crystal	system	functional	remark	shortest bond length Al-O [Å]	longest bond length Al-O [Å]
Al₂O₃(0001) (α phase, clean surface)	surface Al atom (bonded to 6 O; 0.7 Å below the adsorbate-free surface's top heavy atom) beside the adsorbed product of the step Hf(NEtMe)4 → Hf(NEtMe)3* + NEtMe*, surface concentration Γ = 0.73 nm⁻²	r2SCAN+rVV10	the product may have lower forms	1.73	2.24